With ωB97X-D3(BJ), we obtain for gaseous NClBr⁺ (singlet, cation of: bromochloronitrogen) an internuclear separation R(N–Cl) of 1.589 Å, an internuclear separation R(N–Br) of 1.750 Å and a ∠Br–N–Cl of 118 degrees.

Calculations on gaseous NClBr (name: bromochloronitrogen) with ωB97X-D3(BJ) yield an internuclear separation R(N–Cl) of 1.674 Å, an internuclear separation R(N–Br) of 1.846 Å and a ∠Br–N–Cl of 111 degrees.